Simulation summary

Formula	Symmetry	Functional	Remark	Mixing energy relative to In3Ga3S2Se4 and In3Al3S2Se4 in the Cm structure [meV/atom]
monoclinic In3Al2GaS2Se4	Cm, no. 8	PBEsol+D3(BJ)	doubtful: it includes the strain energy of another functional's geometry	-0.646